DFT results

With r2SCAN, we obtain for an O atom (bonded to 3 In; 3.21 Å from the defect) at interstitial H (charge -1; as a hydroxyl; nearest metals In at 2.6 Å, In at 2.7 Å, In at 2.8 Å, In at 2.9 Å and In at 3.1 Å) in amorphous In-Ga oxide (In:Ga = 3:1) (remark: not checked against measurements; a learned potential made the glass; it may ionize in a larger cell; metals trap two of the electrons, and in HSE06 such forms are almost never as stable as charge +1; without the cell's charged background, about 0.2 eV higher per unit of positive charge; with the core hole its sign may differ) an initial-state chemical shift of the O 1s binding energy from its mean in the defect-free film of -0.37 eV and an O 1s BE shift (initial state only, same atom, defective minus pristine) of -0.01 eV.
Calculations on an isolated pair of neutral Br and Hg atoms (lowest electronic state found, relative to the separate atoms) with scalar-relativistic ωB97M-V (remark: not checked against measurements) yield a pair potential V(r) at r = 0.8 Å of 622.2 eV, a pair potential V(r) at r = 0.9 Å of 382.9 eV, a pair potential V(r) at r = 1 Å of 238.1 eV, a pair potential V(r) at r = 1.1 Å of 150.3 eV, a pair potential V(r) at r = 1.2 Å of 96.41 eV and a pair potential V(r) at r = 1.3 Å of 62.50 eV.
With optB86b-vdW, we obtain for a 5-layer stack of MoS2 in AbA BcB CaC AcA BaB stacking (stacking written from the bottom layer up, anion sites capitalized) (remark: not checked against measurements) a vertical distance between the adjacent surface atomic planes of layers 1 and 2, counted from the bottom of 3.037 Å, a vertical distance between the adjacent surface atomic planes of layers 2 and 3, counted from the bottom of 3.036 Å, a vertical distance between the adjacent surface atomic planes of layers 3 and 4, counted from the bottom of 3.058 Å and a vertical distance between the adjacent surface atomic planes of layers 4 and 5, counted from the bottom of 3.037 Å.
With RPBE on rescaled PBEsol geometries, we obtain for the close-packed step with a triangular microfacet (type B) between (111) terraces of NiSi2 (fluorite structure, unreconstructed, terrace ending in a whole Si-Ni-Si layer, one layer high, from the vicinal (110) surface with terraces 4.4 Å wide, third lowest-energy edge termination in PBEsol at midway chemical potentials, whose least coordinated atom is Si with 3 neighbours, with 1 more Si atom per period than the crystal and its terraces would have) (remark: the same calculation in r2SCAN+rVV10 missed its lab check) a step formation energy per period at chemical potentials midway between the elemental limits of 1338 meV, a step energy per unit length at chemical potentials midway between the pure-element limits of 345.5 meV/Å, a ledge energy per edge period in equilibrium with a pure nickel reservoir of 1572 meV and a ledge energy per edge period in equilibrium with a pure silicon reservoir of 1103 meV.
With HSE06, we obtain for the Fe interstitial (Fe_i) in 4H-SiC (P6_3mc) (M_tot = 2 μ_B at q = +2, M_tot = 3 μ_B at q = +1, metastable state at q = +2) (remark: a lower electronic state was found; such values missed their lab check) an emission bandwidth at 0 K for electron capture by a center of charge +2 of 0.39 eV.
Calculations on the gas-phase reaction GaCl2(NiPr2) → GaCl2(NHiPr) + propene with transition-state theory on ωB97M-V//PBE0-D3(BJ) (remark: not checked against measurements) yield a log10(k∞/s⁻¹) at 200 °C of -19.2, a log10(k∞/s⁻¹) at 300 °C of -13.4 and a log10(k∞/s⁻¹) at 400 °C of -9.4.
Calculations on the reaction Ru(dmbd)(CO)3 → Ru(dmbd)(CO)2* + CO (neutral ligand's displacement; dmbd = 2,3-dimethylbutadiene) on OH-terminated α-Al2O3(0001) with a bridging-OH coverage of 15.3 per nm² (1.37 nm² surface cell) with RPBE//r²SCAN+rVV10 (remark: not checked against measurements) yield an Ea (relative to the adsorbed state) of 1.81 eV, an apparent barrier referenced to separated reactants of 2.09 eV, a barrier for the back reaction of the adsorbed products of 0.26 eV and an Ea,overall incl. desorption (largest energy increase from any state to a later one) of 2.09 eV.
With r²SCAN + Boltzmann transport with a constant mean free path, we obtain for monoclinic Nb6C5 (C2/m) (r2SCAN-relaxed structure, c < a < b) (remark: this method missed its lab check; the bands' parts of the mean Hall coefficient nearly cancel, so unequal scattering could change even its sign) an apparent Hall density at T = 295 K based on the magnitude of the average RH of 2.25 ×10²² cm⁻³ and a carrier Hall mobility normalised to a mean free path of 1 nm at 295 K of 1.70 cm² V⁻¹ s⁻¹.
With transition-state theory with Eckart tunneling on ωB97M-V//ωB97X-D3(BJ), we obtain for the gas-phase reaction MoOCl4 + C6H5OH → Mo(OC6H5)(OH)Cl4 (second reactant: a molecular model of a phenolic hydroxyl; surface modeled: an oxidised carbon mask, or a resist) (remark: not checked against measurements) a log₁₀[k∞(100 °C)/(cm³ molec⁻¹ s⁻¹)] of -30.9, a log₁₀[k∞(200 °C)/(cm³ molec⁻¹ s⁻¹)] of -27.8, a log₁₀[k∞(300 °C)/(cm³ molec⁻¹ s⁻¹)] of -25.7 and a log₁₀[k∞(400 °C)/(cm³ molec⁻¹ s⁻¹)] of -24.2.
With r2SCAN, we obtain for a freestanding (001) thin film (t = 2.98 nm) of TiSi2 (Fddd) (thickness of 14 atomic layers, lattice parameters ordered a < b < c) (remark: not checked against measurements) an energy ΔE above the bulk crystalline phase (T = 0 K) of 0.117 eV atom⁻¹ and an effective surface energy γ_eff at 0 K (excess energy per nominal area) of 2.01 J/m2.
With optB88-vdW//rev-vdW-DF2, we obtain for PtF5 (P2_1/c) (remark: open d shells are described poorly without a U; only collinear orders in a small cell were searched) a M_tot per f.u. of 1 Bohr magnetons and a largest site-resolved magnetic moment of 0.43 Bohr magnetons.
Calculations on a freestanding (112) thin film (t = 0.44 nm) of NbP (I4_1md) (4 atomic layers thick, inequivalent surfaces, Nb termination on top, current in the [1-10] direction at 300 K) with PBEsol on rescaled r²SCAN geometries (remark: not checked against measurements; very sensitive to the Fermi level) yield a ballistic conductance normalised to width of 0.366 G₀/nm, a ballistic conductance per unit cross-sectional area of 0.0653 ×10¹⁵ S/m², a ballistic conductance per unit area relative to bulk of 0.907 and a conductivity ratio σ/σ_bulk assuming equal, constant relaxation times of 0.386.
Calculations on the bond-breaking step that turns adsorbed SiHF3 into adsorbed SiHF2 plus fluorine adatom on Co/Si-terminated CoSi(100) with rev-vdW-DF2 yield a Si–F distance in the transition state, breaking bond of 2.37 Å, a ν_imag of the transition state (magnitude, slab frozen) of 34 cm⁻¹, a Q_ads^TS (Bader, net) of -0.72 e and a zero-point vibrational energy correction to the forward reaction barrier of -0.03 eV.
Calculations on the initial uptake of (2,4-dimethylpentadienyl)(ethylcyclopentadienyl)ruthenium with no inhibitor on bare TiN(100) versus amorphous SiO2 with 4.1 OH per nm² (precursor at 10 Pa) with transition-state theory on optB88-vdW//r²SCAN+rVV10 (no better than guessing on published processes) (remark: r2SCAN+rVV10 missed its lab check on sticking probabilities; first steps on ideal surfaces, not a film's selectivity; one patch of a glass that a learned potential made; the limits are for a further step that takes 1 s or no time; the slab has a lower form; this approach missed its lab check on selectivity; uptake on SiO2 is rough; uptake on TiN(100) may be too high) yield a log₁₀ of uptake rate on TiN(100) over SiO2 (lower limit, 150 °C) of -5.8, a log₁₀ of uptake rate on TiN(100) over SiO2 (lower limit, 250 °C) of -2.8, a log₁₀ of uptake rate on TiN(100) over SiO2 (lower limit, 350 °C) of -5.3, an upper limit of lg(R_TiN(100)/R_SiO2) at T = 150 °C of -1.6, an upper limit of lg(R_TiN(100)/R_SiO2) at T = 250 °C of -1.0 and an upper limit of lg(R_TiN(100)/R_SiO2) at T = 350 °C of -1.9.
With rev-vdW-DF2//r²SCAN+rVV10, we obtain for the reaction O-H* + HfI4 → O-HfI3* + HI on native oxide of molybdenum, modeled as amorphous MoO3 with 4.1 OH per nm² (1.46 nm² supercell) (remark: r2SCAN+rVV10 missed its lab check on barriers; one patch of a glass that a learned potential made) a transition-state energy referenced to the reactants at infinite separation of -0.61 eV.
With r2SCAN, we obtain for O segregated at the Σ9 (221)[1-10] symmetric tilt grain boundary in fcc Rh (solute coverage of one atom per 0.87 nm²) (remark: not checked against measurements; the host has moments that may be an artifact) a FS segregation energy with the solute in its most stable site on either fracture surface, interstitial site in bulk Rh as zero (negative = bound) of -3.30 eV.